First-principles data

Ca2AlTiO6 (space group P21/c)
functional: r2SCAN
electron occupation of the 3p subshell per aluminum atom: 0.6
occupied Al 3p band center relative to the Fermi level: -3.77 eV
electron occupation of the 3d subshell per titanium atom: 2.0
occupied Ti 3d band center relative to the Fermi level: -3.18 eV
electron occupation of the 2p subshell per oxygen atom: 5.1
occupied O 2p band center relative to the Fermi level: -2.15 eV

LaNbSi3 (space group P63/mmc)
functional: r2SCAN
unscreened Drude plasma frequency ħω_p: 3.12 eV
minimum unscreened ħω_p over polarizations: 2.94 eV
lowest bulk plasmon energy: 16.12 eV
solar absorptance of an opaque sample: 50 %
visible light transmission (VLT) through a 10 nm film: 21 %
width of the hyperbolic frequency range: 0.00 eV

Nd5Cu5O13 (space group P2/m)
functional: HSE06
remark: 4f levels left out
calculated bandgap: 0.29 eV

YScIrPd (space group F-43m)
functional: r2SCAN
electronic density of states N(EF) with SO coupling: 0.49 per eV per atom

V4Mo3Cr2 (space group C2/m)
functional: r2SCAN
average imaginary part of the interband relative permittivity (800–2500 nm): 50

Ba8Mn8O23 (space group Amm2)
functional: r2SCAN+U shifted to the HSE06 gap
direct absorption onset at α = 1 μm⁻¹: 3.27 eV
calculated absorption threshold measured from the band-gap energy: 0.00 eV
direct absorption onset at α = 10 μm⁻¹: 3.43 eV
α at 589 nm (direct transitions only): 0.00 per μm
maximum theoretical PV efficiency for a 0.5-micrometer-thick absorber (direct absorption only): 2.4 %

CaGe4O9 (space group C2)
functional: r2SCAN
modulus of elasticity in shear: 55.2 GPa
Young's modulus: 145 GPa
transverse contraction ratio: 0.31
mass density: 4.65 g cm⁻³
bulk modulus (K): 123 GPa
universal anisotropy index A^U: 0.65
measured: CaGe4O9 (hexagonal): density = 4.61 g/cm³

Ca2RhIr3Ga4 (space group P-4m2)
functional: r2SCAN
electron occupation of the 4d subshell per rhodium atom: 8.5
occupied Rh 4d band center relative to the Fermi level: -2.14 eV
electron occupation of the 5d subshell per iridium atom: 8.3
occupied Ir 5d band center relative to the Fermi level: -2.44 eV
electron occupation of the 4s subshell per gallium atom: 1.2
occupied Ga 4s band center relative to the Fermi level: -6.93 eV

Zr2CrCo3 (space group R-3m)
functional: r2SCAN
⟨q_Bader⟩(Zr): 1.32 e
⟨q_Bader⟩(Cr): -0.02 e
⟨q_Bader⟩(Co): -0.88 e

Y11Pd4Al9 (space group Cmmm)
functional: r2SCAN
ρλ figure of merit along the worst transport axis: 68.3 ×10⁻¹⁶ Ω m²

MgScS2 (space group R-3m)
functional: r2SCAN
average volume per atom: 17.7 A^3/atom

MgHfCuZn (space group F-43m)
functional: r2SCAN
calculated bandgap: 0.00 eV